DFT results

Zr2Bi in I4/mmm was studied in r2SCAN+rVV10, where its solar absorptance αs (flat surface) equals 46 %, its plasmonic quality factor −ε1/ε2 at 532 nm equals 0.00, its reflectivity at 532 nm equals 45 % and its luminous transmittance in daylight (10 nm film) equals 32 %.
Lu2NiSn6 in Cmmm was studied in r2SCAN+rVV10, where its solar absorptance αs (flat surface) equals 37 %, its plasmonic quality factor −ε1/ε2 at 633 nm equals 0.23, its reflectivity at 633 nm equals 62 %, its luminous transmittance in daylight (10 nm film) equals 19 %, its polarization contrast in reflectance at 633 nm equals 3 points and its average interband ε2 from 800 to 2500 nm equals 41.2.
Within r2SCAN+rVV10, beta-zirconium monosilicide in Cmcm is found to have a solar absorptance αs (flat surface) of 45 %, a plasmonic quality factor −ε1/ε2 at 633 nm of 0.00 and a reflectivity at 633 nm of 50 %.
RbTh2Se6 in Immm was studied in r2SCAN+rVV10, where its solar absorptance αs (flat surface) equals 64 %, its plasmonic quality factor −ε1/ε2 at 633 nm equals 0.00, its reflectivity at 633 nm equals 33 %, its luminous transmittance in daylight (200 nm film) equals 16 % and its polarization contrast in reflectance at 633 nm equals 37 points.
Within r2SCAN meta-GGA, Li2MgPt in F-43m is found to have a solar absorptance αs (flat surface) of 28 %, a plasmonic quality factor −ε1/ε2 at 633 nm of 0.90, a reflectivity at 633 nm of 70 %, a luminous transmittance in daylight (10 nm film) of 36 %, a polarization contrast in reflectance at 633 nm of 0 points and a ratio of the second-largest to the largest principal plasma energy of 1.
Within r2SCAN+rVV10, Au2SnSb3 in R-3 is found to have a solar absorptance αs (flat surface) of 33 %, a plasmonic quality factor −ε1/ε2 at 633 nm of 0.32, a reflectivity at 633 nm of 65 %, a luminous transmittance in daylight (10 nm film) of 15 %, a polarization contrast in reflectance at 633 nm of 5 points and an average interband ε2 from 800 to 2500 nm of 51.9.
AgIr2S4 in Fd-3m was studied in r2SCAN meta-GGA, where its solar absorptance αs (flat surface) equals 67 %, its luminous transmittance in daylight (200 nm film) equals 2 % and its ratio of the second-largest to the largest principal plasma energy equals 1.
Pd2SnTe3Se3 in R3 was studied in r2SCAN+rVV10, where its solar absorptance αs (flat surface) equals 33 %, its plasmonic quality factor −ε1/ε2 at 633 nm equals 0.47, its reflectivity at 633 nm equals 69 %, its luminous transmittance in daylight (10 nm film) equals 18 %, its polarization contrast in reflectance at 633 nm equals 2 points and its average interband ε2 from 800 to 2500 nm equals 53.9.